Calculated properties

r2SCAN gives a P atom occupying a Ge lattice site in ordered Sn₀.₈₇₅Ge₀.₁₂₅ [P-43m, cubic] (1-in-4 replacement) a substitution energy of 0.5 eV.

HSE06 gives a Mg atom occupying a Ga lattice site in gallium phosphide (GaP) (25% Mg doping) (remark: doubtful) a total spin moment m_s of the cell of 0.111 μB and a largest local magnetic moment (spin contribution) of 0.014 μB.

LDA gives a 2D form of ordered MoS₁.₅Se₀.₅ [P2/m, monoclinic] (2 layers thick) a VBM depth below vacuum of 5.7 eV.

PBE gives a neutral native C interstitial in ordered Sn₀.₂Si₀.₈C [P3m1, trigonal] (periodic cell with 30 atoms) a computed energy gap between occupied and unoccupied states of 0.094 eV.